r2SCAN+rVV10 run on GdHI2 (space group #194) finished: enthalpy of formation = -1.39 eV atom⁻¹
r2SCAN+U+rVV10 run on (NH4)2CrF6 (space group P-3m1) finished: enthalpy of formation = -1.52 eV atom⁻¹
DFT-r2SCAN run on Ag3Zn2F7 (space group I4/mmm) finished: enthalpy of formation = -1.85 eV atom⁻¹
DFT-r2SCAN run on Sn4NiLa2 (space group #38) finished: enthalpy of formation = -0.71 eV atom⁻¹
DFT-r2SCAN run on FeRu2Si (space group #123) finished: enthalpy of formation = -0.39 eV atom⁻¹
r2SCAN+U run on Mn6O11F (space group #38) finished: enthalpy of formation = -1.90 eV atom⁻¹
r2SCAN+rVV10 run on C13H19ClO4 (space group #4) finished: enthalpy of formation = -0.28 eV atom⁻¹
DFT-r2SCAN run on SnPd2As (space group #14) finished: enthalpy of formation = -0.41 eV atom⁻¹
DFT-r2SCAN run on GaCu3La2 (space group #44) finished: enthalpy of formation = -0.31 eV atom⁻¹
DFT-r2SCAN run on Ba2YNbO6 (space group C2/m) finished: enthalpy of formation = -3.40 eV atom⁻¹
r2SCAN+rVV10 run on C9H10ClNO3 (space group #9) finished: enthalpy of formation = -0.35 eV atom⁻¹
DFT-r2SCAN run on Ga2Pd4FeSc (space group #123) finished: enthalpy of formation = -0.62 eV atom⁻¹